RPBE on rescaled rev-vdW-DF2 geometries predicts that the S adatom on the ferromagnetic Ni(111) surface (sulfur in the energetically favored site, area density 2.1 nm⁻²) (remark: the same calculation in rev-vdW-DF2 missed its lab check on pure metals) has an adsorption energy (S taken from gaseous H2S minus H2, negative if exothermic) of -1.60 eV.
BEEF-vdW on rescaled rev-vdW-DF2 geometries predicts that B* on W(110) (boron in the energetically favored site, area density 1.8 nm⁻²) (remark: the same calculation in rev-vdW-DF2 missed its lab check on pure metals) has an adsorption energy (B taken from gaseous BH3 minus 3/2 H2, negative if exothermic) of -1.04 eV.
rev-vdW-DF2 on r²SCAN+rVV10 geometries predicts that a single H<sub>2</sub>S molecule on freestanding single-layer h-BN with a 13-atom pore of the three rings around one B, its 9 edge atoms each terminated by one H (remark: r2SCAN+rVV10 missed its lab check on the few such cases measured) has an adsorption energy (in its physisorption well, negative if bound) of -0.300 eV.
BEEF-vdW on rescaled rev-vdW-DF2 geometries predicts that atomic C on the Si-terminated ZrSi2(021) surface (axes c < a < b, 1.6 C atoms/nm², most stable site) (remark: the same calculation in rev-vdW-DF2 missed its lab check on pure metals) has an adsorption energy (C taken from gaseous CH4 minus 2 H2, negative if exothermic) of 1.53 eV.
RPBE on rescaled rev-vdW-DF2 geometries predicts that atomic H on the Si-terminated C49-TiSi2(021) surface (axes a < c < b, 1.2 H atoms/nm², most stable site) (remark: the same calculation in rev-vdW-DF2 missed its lab check on pure metals; the real surface would probably be partly covered by its own adatoms) has an adsorption energy (H taken from gaseous ½ H2, negative if exothermic) of -0.23 eV.
r²SCAN+rVV10 on rescaled rev-vdW-DF2 geometries predicts that P* on Mo(100) (phosphorus in the energetically favored site, area density 1.3 nm⁻²) (remark: the same calculation in rev-vdW-DF2 missed its lab check on pure metals) has an adsorption energy (P taken from gaseous PH3 minus 3/2 H2, negative if exothermic) of -3.41 eV.
RPBE//r²SCAN+rVV10 predicts that the reaction Sb2(g) → Sb2* (adsorption of a growth species) on clean AlAs(001)-c(4×4)β (1.28 nm² surface cell) (remark: not checked against measurements; a bond of the slab itself opens; includes a rearrangement of the surface) has an adsorption energy (negative if bound) of -0.84 eV.
HSE06-D3(BJ)//r²SCAN+rVV10 gives the reaction As2(g) → As2* (adsorption of a growth species) on clean InAs (110) facet (surface cell area 1.57 nm²) (remark: not checked against measurements; includes a rearrangement of the surface) an adsorption energy (negative if bound) of -1.64 eV.
r²SCAN+rVV10 gives the reaction InCH3(g) → InCH3* (adsorption of a growth species) on clean GaSb(110) (1.58 nm² cell) (remark: not checked against measurements) an adsorption energy (negative if bound) of -1.88 eV.
rev-vdW-DF2 gives F* on Ru(10-10) (fluorine in the energetically favored site, area density 1.4 nm⁻²) (remark: this method missed its lab check on pure metals) an adsorption energy (F taken from gaseous HF minus ½ H2, negative if exothermic) of -0.68 eV.
r²SCAN+rVV10 predicts that one He atom on free-standing monolayer h-BN with a 13-atom hole (the three rings about one B) whose 9 rim atoms each carry one H (remark: r2SCAN+rVV10 missed its lab check on the few such cases measured) has an adsorption energy (in its physisorption well, negative if bound) of -0.016 eV.
rev-vdW-DF2 on r²SCAN+rVV10 geometries gives an isolated HF molecule on free-standing graphene with a di-vacancy rimmed by 4 substitutional N atoms (remark: r2SCAN+rVV10 missed its lab check on the few such cases measured) an adsorption energy (in its physisorption well, negative if bound) of -0.660 eV.
RPBE on rescaled rev-vdW-DF2 geometries gives atomic P on the stepped Ir(211) surface (1.4 P atoms/nm², most stable site) (remark: the same calculation in rev-vdW-DF2 missed its lab check on pure metals) an adsorption energy (P taken from gaseous PH3 minus 3/2 H2, negative if exothermic) of -2.26 eV.
RPBE-D3(0) on r²SCAN+rVV10 geometries gives single CH<sub>4</sub> on free-standing 1L 1H-MoS<sub>2</sub> (one molecule) with a one-ring hole of three Mo and three S columns (remark: r2SCAN+rVV10 missed its lab check on the few such cases measured; the empty sheet may be in a higher spin state; the well may be in a higher spin state; the molecule can also react with the sheet) an adsorption energy (in its physisorption well, negative if bound) of -0.330 eV.
RPBE on rescaled rev-vdW-DF2 geometries predicts that Cl(ads) on the (Al,Ru)-terminated (110) face of RuAl (chlorine in the energetically favored site, area density 1.3 nm⁻²) (remark: the same calculation in rev-vdW-DF2 missed its lab check on pure metals) has an adsorption energy (Cl taken from gaseous HCl minus ½ H2, negative if exothermic) of -0.97 eV.
HSE06-D3(BJ)//r²SCAN+rVV10 predicts that the reaction Sb2(g) → Sb2* (adsorption of a growth species) on clean GaAs(001)-c(4×4)α (1.28 nm² cell) (remark: not checked against measurements) has an adsorption energy (negative if bound) of -2.44 eV.
rev-vdW-DF2 on r²SCAN+rVV10 geometries gives one H2 molecule on free-standing monolayer 1H-MoSe2 with one Se vacancy in the upper face (remark: r2SCAN+rVV10 missed its lab check on the few such cases measured; the molecule can also react with the sheet) an adsorption energy (in its physisorption well on the upper side, negative if bound) of -0.076 eV.
r²SCAN+rVV10 on rescaled rev-vdW-DF2 geometries predicts that atomic S on the Rh(100) surface (1.7 S atoms/nm², most stable site) (remark: the same calculation in rev-vdW-DF2 missed its lab check on pure metals) has an adsorption energy (S taken from gaseous H2S minus H2, negative if exothermic) of -3.08 eV.
HSE06-D3(BJ)//r²SCAN+rVV10 predicts that the reaction As4(g) → As4* (adsorption of a growth species) on clean Si(111)-2×2 adatom surface (surface cell area 1.54 nm²) (remark: not checked against measurements; includes a rearrangement of the surface) has an adsorption energy (negative if bound) of -1.87 eV.
rev-vdW-DF2 predicts that atomic N on the Al-terminated NiAl(100) surface (1.5 N atoms/nm², most stable site) (remark: this method missed its lab check on pure metals; the clean slab may be magnetic) has an adsorption energy (N taken from gaseous NH3 minus 3/2 H2, negative if exothermic) of -0.57 eV.
r²SCAN+rVV10 on rescaled rev-vdW-DF2 geometries predicts that N(ads) on the (Ni,Si)-terminated (010) face of NiSi (axis order b < a < c, 1.7 nm⁻² of N, ground-state site) (remark: the same calculation in rev-vdW-DF2 missed its lab check on pure metals) has an adsorption energy (N taken from gaseous NH3 minus 3/2 H2, negative if exothermic) of -0.24 eV.